First-principles data

Calculations on Nb3C (Pmmn) with anisotropic Eliashberg theory in r2SCAN yield a Tc (anisotropic Eliashberg, r2SCAN, any SOC correction included) of 0.2 K.